Simulation summary

According to r2SCAN+rVV10, the ligand transfer F* + TiCl4 → Cl* + TiFCl3, which hands Cl to a top Ga atom (originally bonded to 5 F) on amorphous GaF3 (1.39 nm² supercell) (remark: one site of one small amorphous model) has a d(Cl–Ga) of the new bond in the product of 2.08 Å.